Computed values

formula & symmetry & case & theory & remark & result \\
\hline
MgH$_2$CdO$_2$Cl$_2$ & No. 156 & - & revM06 & - & volume 14 Å³ per atom \\
CaY2InN & P4/mmm & - & PBEsol & without LO-TO splitting & highest zone-center phonon frequency 390 cm⁻¹ \\
Nb$_4$C$_3$N & No. 65 & same cell size and shape as Hf$_4$C$_3$N & LDA & - & density of states within about 0.2 eV of the Fermi level 0.307 states/eV per atom \\
Zn$_2$Cd$_2$SeTe$_3$ & No. 156 & - & HSE03 & - & calculated band gap 0.9 eV \\
Ba$_3$OS$_2$ & No. 164 & +1.6% axial strain in the [1$\bar{1}$00] direction & HSE06 & - & lattice constant a 4.345 Å; lattice constant c 10.63 Å; density 4.758 g/cm³; mean distance to the nearest neighbour 3.000 Å; shortest distance from S to its first shell of neighbours 3.143 Å; longest distance from S to its first shell of neighbours 3.157 Å \\
Sc$_3$C$_2$ & No. 167 & - & AM05 & - & calculated band gap 0.0 eV \\
Cd$_4$HgSTe$_4$ & No. 160 & - & Stillinger-Weber (force field) & - & lowest optical phonon at the zone centre (negative if imaginary) 28.99 cm⁻¹ \\
K$_{4}$SnPbSe$_{2}$Te$_{2}$ & Pm & - & PET-OMat-S+D3(BJ) (machine-learned potential) & - & volume 39 Å³ per atom \\